Computed values

Compound & Case & Functional & Remark & Energetically favored charge state with the Fermi level at the top of the valence band of amorphous Si3N4 [e] & Thermodynamically stable charge state for EF at the a-Si3N4 CBM [e] \\
\hline
N vacancy with extra O near the Si3N4/SiO2 interface & depth in a-Si3N4 = 1.8 Å, relative to interface 1 & TASK & one site in one model; shallow levels aren't counted & 1 & -1 \\